Within HSE06, MoPt in Pmma (remark: not checked against measurements) is found to have a G/A (ballistic) across (111) of 0.773 ×10¹⁵ S/m² and an orientation-averaged ballistic conductance per unit area of 0.677 ×10¹⁵ S/m².

Y3Os8B6 in Fmmm (r²SCAN geometry, a < b < c setting) was studied in HSE06, where its G/A (ballistic) across (111) equals 0.431 ×10¹⁵ S/m².

LaNi2Al3 in Cmcm (r2SCAN structure, axes c < b < a) was studied in PBEsol, where its G/A (ballistic) across (111) equals 0.382 ×10¹⁵ S/m².

PdAsSe in P2_13 (structure optimized with r2SCAN) was studied in r2SCAN, where its G/A (ballistic) across (001) equals 0.422 ×10¹⁵ S/m², its G/A (ballistic) across (110) equals 0.422 ×10¹⁵ S/m² and its G/A (ballistic) across (111) equals 0.436 ×10¹⁵ S/m².

AlB2-type lutetium diboride (structure optimized with r2SCAN) was studied in r2SCAN+SOC, where its G/A (ballistic) across (0001) equals 0.620 ×10¹⁵ S/m², its G/A (ballistic) across (10-10) equals 0.708 ×10¹⁵ S/m², its G/A (ballistic) across (11-20) equals 0.705 ×10¹⁵ S/m² and its G/A (ballistic) across (10-11) equals 0.693 ×10¹⁵ S/m².

Within r2SCAN+SOC, Ti3Pd5 in P4/mmm (structure optimized with r2SCAN) (remark: the lattice has imaginary phonons at 295 K in one or more functionals) is found to have a G/A (ballistic) across (001) of 0.309 ×10¹⁵ S/m², a G/A (ballistic) across (100) of 0.608 ×10¹⁵ S/m², a G/A (ballistic) across (110) of 0.610 ×10¹⁵ S/m², a G/A (ballistic) across (101) of 0.591 ×10¹⁵ S/m² and a G/A (ballistic) across (111) of 0.603 ×10¹⁵ S/m².

SrHg2 in P6/mmm (structure optimized with r2SCAN) was studied in r2SCAN+SOC (remark: the lattice has imaginary phonons at 295 K in one or more functionals), where its G/A (ballistic) across (0001) equals 0.367 ×10¹⁵ S/m², its G/A (ballistic) across (10-10) equals 0.401 ×10¹⁵ S/m², its G/A (ballistic) across (11-20) equals 0.392 ×10¹⁵ S/m² and its G/A (ballistic) across (10-11) equals 0.436 ×10¹⁵ S/m².

Within TASK, AuCu3-type ScGa3 (remark: not checked against measurements) is found to have a G/A (ballistic) across (001) of 0.801 ×10¹⁵ S/m², a G/A (ballistic) across (110) of 0.795 ×10¹⁵ S/m², a G/A (ballistic) across (111) of 0.777 ×10¹⁵ S/m² and an orientation-averaged ballistic conductance per unit area of 0.795 ×10¹⁵ S/m².

Within r2SCAN+SOC, SrCa2In2Ge in Cmcm (r²SCAN geometry, a < b < c setting) is found to have a G/A (ballistic) across (001) of 0.103 ×10¹⁵ S/m², a G/A (ballistic) across (100) of 0.380 ×10¹⁵ S/m², a G/A (ballistic) across (010) of 0.0932 ×10¹⁵ S/m², a G/A (ballistic) across (110) of 0.356 ×10¹⁵ S/m², a G/A (ballistic) across (101) of 0.361 ×10¹⁵ S/m² and a G/A (ballistic) across (011) of 0.112 ×10¹⁵ S/m².

Ca2SnGe2 in P4/mbm (structure optimized with r2SCAN) was studied in r2SCAN, where its G/A (ballistic) across (001) equals 0.252 ×10¹⁵ S/m², its G/A (ballistic) across (100) equals 0.403 ×10¹⁵ S/m², its G/A (ballistic) across (110) equals 0.389 ×10¹⁵ S/m², its G/A (ballistic) across (101) equals 0.354 ×10¹⁵ S/m² and its G/A (ballistic) across (111) equals 0.370 ×10¹⁵ S/m².

La2PBr2 in P-3m1 (structure optimized with r2SCAN) was studied in r2SCAN+SOC (remark: without dispersion, so weakly bound layers or chains may lie too far apart), where its G/A (ballistic) across (0001) equals 0.0263 ×10¹⁵ S/m², its G/A (ballistic) across (10-10) equals 0.275 ×10¹⁵ S/m², its G/A (ballistic) across (11-20) equals 0.277 ×10¹⁵ S/m² and its G/A (ballistic) across (10-11) equals 0.259 ×10¹⁵ S/m².

Lu3Cu3Ga8 in Immm (r²SCAN geometry, a < b < c setting) was studied in LAK, where its G/A (ballistic) across (111) equals 0.301 ×10¹⁵ S/m².

Within HSE06, scandium digermanide in Cmcm (r2SCAN-relaxed structure, c < a < b) is found to have a G/A (ballistic) across (001) of 0.709 ×10¹⁵ S/m², a G/A (ballistic) across (100) of 0.596 ×10¹⁵ S/m², a G/A (ballistic) across (010) of 0.436 ×10¹⁵ S/m², a G/A (ballistic) across (110) of 0.590 ×10¹⁵ S/m², a G/A (ballistic) across (101) of 0.634 ×10¹⁵ S/m² and a G/A (ballistic) across (011) of 0.704 ×10¹⁵ S/m².

BaAuSn3 in I4mm (structure optimized with r2SCAN) was studied in LAK, where its G/A (ballistic) across (001) equals 0.119 ×10¹⁵ S/m², its G/A (ballistic) across (100) equals 0.348 ×10¹⁵ S/m², its G/A (ballistic) across (110) equals 0.340 ×10¹⁵ S/m², its G/A (ballistic) across (101) equals 0.321 ×10¹⁵ S/m² and its G/A (ballistic) across (111) equals 0.328 ×10¹⁵ S/m².

BaPdSi3 in I4mm (structure optimized with r2SCAN) was studied in r2SCAN+SOC, where its G/A (ballistic) across (001) equals 0.341 ×10¹⁵ S/m², its G/A (ballistic) across (100) equals 0.533 ×10¹⁵ S/m², its G/A (ballistic) across (110) equals 0.537 ×10¹⁵ S/m², its G/A (ballistic) across (101) equals 0.514 ×10¹⁵ S/m² and its G/A (ballistic) across (111) equals 0.526 ×10¹⁵ S/m².

Within PBEsol, Hf2Pd in Fd-3m (r2SCAN structure) (remark: it has a gap, or nearly one, in some functional, so may be no metal) is found to have a G/A (ballistic) across (001) of 0.443 ×10¹⁵ S/m², a G/A (ballistic) across (110) of 0.431 ×10¹⁵ S/m² and a G/A (ballistic) across (111) of 0.437 ×10¹⁵ S/m².